Formula & Symmetry & Method & Calculated minimum vertical band gap in the presence of SOC [eV] \\
\hline
Ba4BrSbSe2 & I4/mmm & r2SCAN+rVV10 & 0.65 \\
CsInIBr & Pm & r2SCAN+rVV10 & 2.18 \\
Tl8SnO6 (thallium tin oxide) & R-3 & r2SCAN+rVV10 & 1.30 \\
BrI3Li4 & Pmn21 & r2SCAN+rVV10 & 4.74 \\
Ge3Se2I2 & C2/m & r2SCAN+rVV10 & 0.85 \\
Tl2ThI4Cl2 & C2/m & r2SCAN+rVV10 & 2.90 \\
Tl3Sc2InSe6 (thallium scandium indium selenide) & C2/m & r2SCAN+rVV10 & 0.41 \\
AsBr6CdTl & P312 & r2SCAN+rVV10 & 2.79 \\
AuNpO5 (gold neptunium oxide) & C2/m & DFT-r2SCAN & 0.57 \\
Ti3Pt4Sb4 (titanium platinum antimonide) & I-42m & DFT-r2SCAN & 1.02 \\
AlIrF6 (aluminum iridium fluoride) & R-3 & DFT-r2SCAN & 2.65 \\
CsAgHfBr6 (cesium silver hafnium bromide) & P-31c & r2SCAN+rVV10 & 2.70 \\
KMoO5Sb & P21/c & DFT-r2SCAN & 3.69 \\
K2PbHgI4 & C2/m & r2SCAN+rVV10 & 2.10 \\
AuAlS2 (gold aluminum sulfide) & P2/c & DFT-r2SCAN & 1.52 \\
RbPbRhF6 (rubidium lead rhodium fluoride) & Imma & DFT-r2SCAN & 1.34 \\
Cs2SnP2 (cesium tin phosphide) & Ibam & r2SCAN+rVV10 & 1.94 \\
AcAsBaTe & R3m & r2SCAN+rVV10 & 1.14 \\
LiH2SI & Pmma & r2SCAN+rVV10 & 4.00 \\
YBiOSe2 & P4/nmm & r2SCAN+rVV10 & 0.32 \\
K2TlPaSe4 (potassium thallium protactinium selenide) & P2/m & r2SCAN+rVV10 & 0.87 \\
AuClK4O & Cmcm & r2SCAN+rVV10 & 1.28 \\
CsTl2NbBr8 & P2/m & r2SCAN+rVV10 & 0.78 \\
F5O2Pb2V & P-1 & DFT-r2SCAN & 2.83 \\
CsKTe5 (cesium potassium telluride) & Cm & r2SCAN+rVV10 & 0.71 \\
F6IRb & R-3 & DFT-r2SCAN & 3.97 \\
RbPaWO6 (rubidium protactinium tungsten oxide) & Imma & DFT-r2SCAN & 2.10 \\
SrAgTaS4 & P21/m & r2SCAN+rVV10 & 2.45 \\
K4BaU3O12 (potassium barium uranium oxide) & Im-3m & DFT-r2SCAN & 1.74 \\
I4NbORb & C2 & r2SCAN+rVV10 & 0.91 \\
antimony(III) oxychloride & C2/m & r2SCAN+rVV10 & 3.36 \\
Cl2TeTl4 & I-42d & r2SCAN+rVV10 & 1.20 \\